- monoclinic Sn2Ge3SeTe4 (Cm), neutral Te-on-Ge antisite defect (Te_Ge) (site 2 of 3), 30-site supercell, all Δμ = 0 relative to the elemental phases: r2SCAN+SOC (remark: doubtful: it includes the strain energy of another functional's geometry) E_form 1.18 eV